Simulation summary

| crystal | case | method | remark | result |
|---|---|---|---|---|
| AlMe3 adsorbed on amorphous SiO2 with 4.1 Si-CH3 per nm² | non-dissociative adsorption, θ = 0.69 nm⁻² | ωB97M-V//r²SCAN+rVV10 | not checked against measurements; one small patch, and a learned potential made the glass; counts from the monomer, though the vapour can be largely dimers; at best metastable, as a reacted form is lower in r2SCAN+rVV10 | adsorption energy E_ads (negative = exothermic) -0.85 eV |
| SiH(NMe2)3 adsorbed on bare monoclinic HfO2(-111) | non-dissociative adsorption, θ = 0.76 nm⁻² | ωB97M-V//r²SCAN+rVV10 | not checked against measurements | adsorption energy E_ads (negative = exothermic) -2.16 eV |
| HCHO adsorbed on H-terminated Si(100)-(2×1) with one H per dimer atom | non-dissociative adsorption, θ = 0.85 nm⁻² | ωB97M-V//r²SCAN+rVV10 | not checked against measurements; at best metastable, as a reacted form is lower in r2SCAN+rVV10 | adsorption energy E_ads (negative = exothermic) -0.30 eV |
| HF on F-precovered Ru(0001) (9.8 F/nm²) | surface cell area 1.02 nm² | RPBE//rev-vdW-DF2 | the same calculation in rev-vdW-DF2 missed its lab check on clean surfaces; an adsorbed state may be short-lived | E_ads (negative if bound) -0.25 eV |
| W(CO)6 on a-Si3N4 with 4.3 NH2 and 4.3 NH per nm² | non-dissociative adsorption, θ = 0.86 nm⁻² | rev-vdW-DF2//r²SCAN+rVV10 | not checked against measurements; one small patch, and a learned potential made the glass; the surface is metastable, as it has a lower form; at best metastable, as a reacted form is lower in r2SCAN+rVV10 | adsorption energy E_ads (negative = exothermic) -0.47 eV |
| MoOI3 on O-precovered Mo(110) (8.0 O/nm²) | surface cell area 1.12 nm² | rev-vdW-DF2 | this method missed its lab check on clean surfaces; the layer rearranges into a higher form than its reference, and a lower one may exist | E_ads (negative if bound) -4.71 eV |
| SiHMe(OEt)2 adsorbed on hydroxylated α-Al2O3(0001), with 15.3 bridging OH per nm² | non-dissociative adsorption, θ = 0.73 nm⁻² | HSE06-D3//r²SCAN+rVV10 | not checked against measurements | adsorption energy E_ads (negative = exothermic) -1.17 eV |